r2SCAN+rVV10 predicts that a vacuum-separated HfO₂ (001) slab containing 6 cation layers and constructed from the monoclinic structure (space group P21/c) (surface peroxide formed by adding 2 O to each face of the 26 Å² cell) (remark: not checked against measurements; the k-mesh can miss a band edge) has an electron affinity from the bulk CBM, averaged over both surfaces of 4.34 eV.
one-shot HSE06 on r2SCAN+rVV10 orbitals and geometries gives a t-Hf₀.₅Zr₀.₅O₂ (100) slab in vacuum (P42/nmc, 8 cation layers) (indexed using lattice parameters 3.6, 3.6 and 5.2 Å, Hf planes alternating with Zr planes, 3 exchange(s) of type O → 2 F per 37 Å² on each of the two surfaces) (remark: not checked against measurements; it may have no barrier to the lower form; only metastable; the k-mesh can miss a band edge) an electron affinity from the bulk band edge for the surface with the higher vacuum level of 4.63 eV and a bulk-based EA of the surface with the lower E_vac of 3.98 eV.
r2SCAN+rVV10 predicts that a free-standing (100) slab of polar orthorhombic (Pca21) ZrO₂ with 4 cation layers (polar c direction, relaxed lateral lattice parameters, as-cut area basis, both faces bare) (remark: not checked against measurements; the k-mesh can miss a band edge) has an electron affinity from the bulk band edge for the surface with the higher vacuum level of 3.89 eV and a bulk-based EA of the surface with the lower E_vac of 3.50 eV.